DFT results

When a substitutional fluorine impurity (F_O) in amorphous InGaZnO4 (local environment of the original O: three In–O bonds (2.06, 2.21, 2.24 Å), one Zn–O bond (2.16 Å)) is calculated with DFT (r2SCAN) (remark: a learned potential made the glass; not checked against measurements; one site in one model), the Fermi level, counted upwards from the conduction band minimum, at which the ion takes two electrons and parts into a neutral O vacancy and a distant ion (charge +1) is 0.56 eV.

When Rh(acac)3* → Rh(CH3C(O)CHC(CH2)O)(acac)2* + H* on Zn-modified Rh(111) (Zn coverage 15.9 nm⁻²) (1.57 nm² cell, acac: acetylacetonate) is calculated with rev-vdW-DF2 (remark: this method missed its lab check on clean surfaces' barriers), the activation barrier relative to the adsorbed reactant is 1.79 eV and the transition-state energy referenced to the vapor-phase reactant is 1.29 eV.

We ran HISS on a nearest-neighbor Be_Si–Mg_Si pair in 4H-SiC (h-site Si next to h-site Si, N↑ − N↓ equivalent to 2 μB with defect charge 0 and 1 μB with defect charge -1, not the ground-state form but a metastable one at charge -1) (remark: the spin is unsure) and found that its configuration coordinate displacement ΔQ for the 0/-1 transition is 0.85 amu^½ Å and its maximum ionic displacement between the 0 and -1 charge states is 0.08 Å.

When an α-In2Se3-type monolayer of GaInSe3 (Se-Ga-Se-In-Se from the bottom) (relaxed from a polar start, fourfold metal below and sixfold above) is calculated with DFT (PBEsol) (remark: not checked against measurements), the a-axis lattice constant is 3.914 Å, the thickness from atomic positions (z_max − z_min) is 6.48 Å, the Δz of the middle anion above the metals' average is 0.317 Å, the out-of-plane 2D polarization (positive upward) is -11.19 pC/m and the vacuum-to-vacuum electrostatic potential step (top minus bottom) is -1.263 V.

We ran harmonic transition-state theory on rev-vdW-DF2 on the reaction Ni(iPr-dad)2* → Ni(iPr-dad)* + iPr-dad* on Ni/Si-terminated NiSi(111) precovered with 3.9 Cl per nm² (1.54 nm² cell, iPr-dad: 1,4-diisopropyl-1,4-diazabutadiene) (remark: this method missed its lab check on clean surfaces' barriers; the search may have missed a lower arrangement of the layer; may be too fast, as any rise to the separated fragments isn't counted) and found that its log10 of the probability of reaction per impinging gas molecule at 300 °C, provided the layer does not block it is -9.3.

We ran HSE06 on r2SCAN geometries on a Zn atom (bonded to 4 O; 2.72 Å from the defect) at interstitial H (charge -1; as a hydroxyl; nearest metals Zn at 2.5 Å, Zn at 2.7 Å, In at 2.8 Å, In at 2.8 Å and In at 2.9 Å) in indium zinc oxide (amorphous, 5 In per 1 Zn) (remark: such values missed their lab check; a learned potential made the glass; it may ionize in a larger cell; metals trap two of the electrons, and in HSE06 such forms are almost never as stable as charge +1) and found that its QCC C_Q for Zn-67 is 25.5 MHz.

We ran r2SCAN+rVV10 on the reaction O-Fe(acac)2* + H2O → O-Fe(OH)(acac)* + Hacac (co-reactant's ligand exchange; following O-H* + Fe(acac)3 → O-Fe(acac)2* + Hacac; the grafted Fe is bonded to one O of the surface) on α-cristobalite SiO2(101) terminated by 4.9 non-geminal single silanol groups per nm² (lateral cell area of 1.63 nm²) (remark: this method missed its lab check on barriers; a higher saddle may lie on the way; a lower path may exist) and found that its activation barrier from the adsorbed state is 0.98 eV, its apparent activation energy (TS relative to the separated reactants) is 0.11 eV, its barrier for the back reaction of the adsorbed products is 0.05 eV and its max(Ej − Ei) over all states i and later states j of the reaction path, including the desorbed state is 1.65 eV.

When a F_i center in cubic ordered ZnSe0.25S0.75 [No. 215] (ordered alloy, elemental reference states for all atomic chemical potentials) is calculated with hybrid DFT (HSE06) (remark: a lower state may be missing; not checked against measurements), the formation energy (EF = Eg/2) is -1.97 eV, the thermodynamically stable charge state at EF = E_VBM + Eg/2 is -1 e, the defect formation energy of the +1 charge state for EF at the valence band edge is -1.35 eV and the defect formation energy of the -1 charge state for EF at the valence band edge is -0.45 eV.

When interstitial iron (Fe_i) diffusion in hexagonal TaSi2 (tantalum silicide) [No. 180] is calculated with DFT (r2SCAN), the net atomic charge of Fe from Bader analysis, lowest-energy state is -1.67 e, the local magnetic moment on Fe in the most stable configuration is 0.9 Bohr magnetons, the defect relaxation volume in the ground state is 13.7 Å^3, the shortest Fe-Si distance in the lowest-energy state is 2.11 Å and the shortest Fe-Ta distance in the lowest-energy state is 2.67 Å.

When the band of the N-C stretch of CH3 bonded to N (mixed with the N-C stretch of CH2 bonded to C and N; C-C stretch of CH3 bonded to C; the higher in wavenumber of 2 such; 2 modes per cell) at the reacting site after the step Ge-H* + Hf(NEtMe)4 → Ge-Hf(NEtMe)3* + HNEtMe on Ge(100)-(2×1), with one H on each dimer atom (1.3 nm² cell) is calculated with r2SCAN+rVV10 (remark: the product may have lower forms), the average length of the stretching bonds is 1.452 Å, the Cartesian IFC between the bonded atoms in the bond direction is 19.1 eV/Å² and the portion of the band attributable to the stated motion is 34 %.

We ran r2SCAN with semicore states on a Ga atom (bonded to 4 O at 1.84 to 1.88 Å) in amorphous In-Ga-Zn-O (In:Ga:Zn = 1:3:6) (pristine, quenched model 6) (remark: such values missed their lab check; a learned potential made the glass; the sign means little, as η is near 1) and found that its quadrupole interaction constant C_Q of the ⁷¹Ga nucleus is 15.3 MHz.

When an O atom (bonded to 1 Ga and 3 Zn; 2.72 Å from the defect) at interstitial H (charge -1; as H on metal; nearest metals Zn at 1.7 Å, Zn at 2.0 Å, Zn at 2.4 Å, Zn at 2.5 Å and Zn at 2.9 Å) in gallium zinc oxide (amorphous, 1 Ga per 5 Zn) is calculated with DFT (r2SCAN) (remark: not checked against measurements; a learned potential made the glass; usually not the lowest form at this charge; without the cell's charged background, about 0.2 eV higher per unit of positive charge; with the core hole its sign may differ), the O 1s binding energy shift in the initial-state approximation, relative to the O mean in the pristine film is 0.43 eV and the initial-state oxygen 1s core-electron binding energy minus that of the same atom without the defect is -0.18 eV.

When Ta(CO)2* → Ta(CO)* + CO* on the N-terminated ε-TaN(10-11) surface is calculated with harmonic transition-state theory on optB88-vdW//rev-vdW-DF2 (remark: the same calculation in rev-vdW-DF2 missed its lab check on barriers), the log10 k_fwd (s⁻¹) at 200 °C is 4.1, the log10 k_fwd (s⁻¹) at 300 °C is 5.7 and the log10 k_fwd (s⁻¹) at 400 °C is 6.9.

We ran ωB97M-V/SMD//B3LYP-D4 on the aqueous cleavage of the Si-Ge bond of SiF3-Ge(SiH3)3 (a cluster model of SiGe) by HF (3 further explicit waters, etchant at 1 mol/L, associative path) (remark: this method missed its lab check; in ωB97M-V/SMD it lies below a neighboring minimum, so is no barrier from that side) and found that its free energy of TS1 (Si–F formation with H transfer) relative to the isolated reactants at 25 °C is 25.6 kJ mol⁻¹ and its free energy of the third transition state (Si–O bond forming, hydrogen transfer) with respect to the isolated reactants at 25 °C is 51.3 kJ mol⁻¹.

When the gas-phase Sn(CH3)2Cl2 + Al(CH3)3 ligand-exchange product complex before dissociation into Sn(CH3)3Cl and Al(CH3)2Cl (calculated as a singlet) is calculated with ωB97X-D3(BJ), the ΔS with respect to the free reactants at 298 K and 1 bar is -169.2 J/(mol K), the Cl–Al bond length (additional bond between the reactants) is 2.41 Å, the Cl-Al MBO (additional reactant–reactant bond) is 0.46 and the Hirshfeld partial charge summed over the first reactant's atoms is 0.10 e.

When a single adsorbed titanium atom on (111)-oriented aluminum strained 3% in biaxial tension is calculated with transition-state theory on PBEsol with r2SCAN+rVV10's prefactor (remark: not checked against measurements), the site-to-site jump frequency per path along the easiest direction at 25 °C is 9.1e+08 s⁻¹, the site-to-site jump frequency per path along the easiest direction at 100 °C is 4.8e+09 s⁻¹, the site-to-site jump frequency per path along the easiest direction at 250 °C is 3.1e+10 s⁻¹ and the site-to-site jump frequency per path along the easiest direction at 400 °C is 8.9e+10 s⁻¹.

We ran HSE06 on r2SCAN geometries on an O atom (of a hydroxyl; neighbours In at 2.12 Å (which has 5 O), In at 2.14 Å (5 O), In at 2.63 Å (6 O); H at 0.991 Å; 0.99 Å from the defect) at interstitial H (charge +1; as a hydroxyl; nearest metals Ga at 2.6 Å, In at 2.7 Å, In at 2.8 Å, In at 2.9 Å and Zn at 3.3 Å) in amorphous In-Ga-Zn-O (In:Ga:Zn = 5:1:6) (remark: such values missed their lab check; a learned potential made the glass; the sign means little, as η is near 1) and found that its C_Q(¹⁷O) is -5.67 MHz and its quadrupolar asymmetry parameter ηQ is 0.94.

We ran transition-state theory on RPBE//r2SCAN+rVV10 on the ligand transfer O* + Hacnac → O-H* + acnac* (acnac = 4-iminopent-2-en-2-olate), which hands acnac to a top Hf atom (originally bonded to 6 O) on bare monoclinic HfO2(-111) (1.31 nm² cell) (remark: not checked against measurements; the barrier may be largely the molecule's release from another site) and found that its log10 of the rate constant (s⁻¹) from the adsorbed state at 150 °C is 8.0, its log10 of the rate constant (s⁻¹) from the adsorbed state at 250 °C is 8.9 and its log10 of the rate constant (s⁻¹) from the adsorbed state at 350 °C is 9.5.

We ran HSE06 on r2SCAN+rVV10 geometries on charge-compensated Ga-doped Hf0.75Zr0.25O2, space group Pbcn (No. 60), 12.5% cation-site doping, 3.12% of O sites vacant (relaxed lattice parameters and positions (zero stress), one Hf21Zr7Ga4O62 SQS, no configurational averaging) (remark: not checked against measurements) and found that its calculated electronic band gap (counting any defect levels) is 5.4 eV.

We ran HSE06+D3(BJ) on the Mo_Al defect near the amorphous Al2O3/1L MoS2 interface (interface 1, depth 2.3 Å into a-Al2O3, 4 oxygen neighbors) (remark: one site in one model; includes a wider rearrangement of the stack; not converged with the cell's size; this method missed its lab check) and found that its U_eff (q = +2) is 0.48 eV and its U_eff (q = +1) is 1.50 eV.

We ran r2SCAN on HSE06 geometries on C on O's site next to Mg on Hf's site in HfZrO4 [Pc] (polar orthorhombic phase, Hf and Zr in alternate (001) planes, charge +1, spin 1/2, on the O site with 2 Hf and 1 Zr at a mean 2.11 Å, about C1 symmetry, nucleus: Zr with 7 O at 2.10 to 2.30 Å, 2.98 Å from the atom with the most spin) (remark: this charge is never the stable one; the isotropic part lacks core polarization; in a test radical the isotropic part was over 25% off the all-electron value) and found that its axial hyperfine parameter b of ⁹¹Zr (defined by A∥ = a + 2b) is -1.88 MHz.

We ran DFT (r2SCAN) on an O atom (bonded to 1 In and 2 Ga; 3.48 Å from the defect) at interstitial H (charge +1; as a hydroxyl; nearest metals Ga at 2.4 Å, In at 2.7 Å, Ga at 3.0 Å, Zn at 3.1 Å and Ga at 3.4 Å) in amorphous In-Ga-Zn-O (In:Ga:Zn = 1:4:1) (remark: such values missed their lab check; a learned potential made the glass) and found that its C_Q(¹⁷O) is 6.96 MHz and its quadrupolar asymmetry parameter ηQ is 0.17.

When interstitial Ni in amorphous Si2N2O (in the +2 charge state, mean over the most stable site of each cell) is calculated with DFT (r2SCAN) (remark: this method missed its lab check; a learned potential made the glass; the guest binds to a flaw of the glass in some cells), the first-neighbour distance of the Ni atom is 1.93 Å.

We ran hybrid DFT (HSE06) on a Sb_Y center in cubic Y2O3 [No. 206] (charge -3, spin 1/2, on the Y site with 6 O at a mean 2.28 Å, about C2 symmetry, nucleus: Y with 6 O at 2.19 to 2.35 Å, 5.85 Å from the atom with the most spin, mean of 2 alike) (remark: this charge is never the stable one; the isotropic part lacks core polarization) and found that its smallest-magnitude principal component of A(⁸⁹Y) is -3.82 MHz, its ⁸⁹Y principal hyperfine coupling constant (intermediate in magnitude) is -3.88 MHz and its ⁸⁹Y HFC principal value (largest in magnitude) is -4.46 MHz.

We ran ωB97M-V/SMD//B3LYP-D4 on aqueous H3PO4 attack on the Sn-O bond joining Sn(OH)3 and OIn(OH)2(H2O) in a cluster model of an In/Ga/Zn/Sn oxide like IGZO or ITO (plus 3 explicit H2O, etchant conc. 1 M, route beginning with attachment of the incoming group to the metal) (remark: this method missed its lab check; the metal has fewer neighbors than in many solids, so may react far more easily than its film; the metal may hold too few waters; ωB97M-V's barriers on metals are below measured ones; forms with a further bridge, which can be much lower, were left out) and found that its gas-phase electronic contribution to ΔG‡ at 25 °C is 98.2 kJ mol⁻¹, its solvation part of ΔG_act (continuum model, T = 25 °C) is -38.9 kJ mol⁻¹, its zero-point energy contribution to the Gibbs free energy of activation at 25 °C is 0.5 kJ mol⁻¹, its thermal enthalpy term ΔH‡_therm of the Gibbs energy of activation at 25 °C is -3.2 kJ mol⁻¹ and its entropic barrier −TΔS‡ at 25 °C is 6.3 kJ mol⁻¹.

We ran PBEsol ΔSCF on r2SCAN geometries on a nearest-neighbor Cl_O–Ga_Al pair in α-Al2O3 [No. 167] (charge +1, atom: Al with 5 O at 1.77 to 2.04 Å and 1 Cl at 2.25 Å, 2.3 Å from the defect) (remark: such values missed their lab check, which had only other elements) and found that its Al 2p binding energy shift with respect to the pristine bulk is 0.56 eV.

When the reaction Sc(MeCp)3(g) + SiH3CH3(g) → ScSi(s) + 3 cyclo[C(CH2)CHCHCHCH](g) + 5/2 H2(g) + CH4(g) is calculated with optB88-vdW//rev-vdW-DF2 (remark: this method missed its lab check, putting depositions too far uphill), the E_elec(products) − E_elec(reactants) is 5.25 eV, the Gibbs free energy of reaction at 200 °C and 1 bar partial pressure of each gas is 1.88 eV, the Gibbs free energy of reaction at 300 °C and 1 bar partial pressure of each gas is 1.28 eV and the Gibbs free energy of reaction at 400 °C and 1 bar partial pressure of each gas is 0.68 eV.

We ran PBE0-D3(BJ)/SMD//B3LYP-D4 on aqueous HO2⁻ etching of the Ti-N bond in Ti(OH)3-NHTi(OH)3, the O-O bond of the etchant unbroken (cluster model of oxidised TiN_x surfaces) (plus 3 explicit H2O, etchant conc. 1 M, route beginning with attachment of the incoming group to the metal) (remark: this method missed its lab check; the change with temperature is unreliable; the metal has fewer neighbors than in many solids, so may react far more easily than its film; the metal may hold too few waters; ωB97M-V's barriers on metals are below measured ones; forms with a further bridge, which can be much lower, were left out) and found that its log10 of the per-bond transition state theory rate in s⁻¹ at 80 °C in 1 M etchant is 9.5.

We ran rev-vdW-DF2 on the SiH3 adsorbate on a tetragonal WSi2(112) slab with Si termination and a pre-existing O adlayer of 12.9 atoms nm⁻² (lateral cell area: 1.24 nm²) (remark: this method missed its lab check on clean surfaces; the surface itself rearranges; may include a further rebuilding of the surface) and found that its formation energy w.r.t. SiH4(g) + H2(g) is -0.21 eV.

When Zn2SnO4 (P4122) with Sb on 6.25% of the Zn sites (1.5×10²¹ cm⁻³) (periodic array of neutral dopants, site beside 4 O, at the undoped r2SCAN lattice, site symmetry 2, no spin-orbit coupling) is calculated with LAK on r2SCAN geometries (remark: not checked against measurements), the zone-folding-corrected Fermi velocity ratio vF(doped)/vF(undoped band) is 0.87, the spectral weight of the unfolded band at the Fermi surface is 80 %, the Sb contribution to the band at the Fermi level is 6.2 % and the projected weight of the undoped band on the atom to be replaced, at the Fermi surface is 2.0 %.

When an As_Zn center in ZnTe (zinc telluride) (charge +1, defect conc. 1E20 cm-3, w/o free-carrier scattering) is calculated with PBEsol (partly with r2SCAN force constants) + T-matrix and Boltzmann transport (remark: the same calculation in r2SCAN missed its lab check on dopants that give free carriers; the defect's scattering is probably a little low; from a small supercell, whose images affect the defect strongly), the average inverse relaxation time for phonon-defect scattering at 0.5 THz is 0.65 ns⁻¹, the average inverse relaxation time for phonon-defect scattering at 1 THz is 38 ns⁻¹, the average inverse relaxation time for phonon-defect scattering at 1.5 THz is 48 ns⁻¹ and the average inverse relaxation time for phonon-defect scattering at 2 THz is 29 ns⁻¹.

We ran r2SCAN+rVV10 on r2SCAN geometries on interstitial Ni in amorphous HfSiO4 (defect charge +1, ensemble average over cells) (remark: not checked against measurements; a learned potential made the glass) and found that its barrier to diffuse 10 Å from its lowest-energy site is 1.08 eV.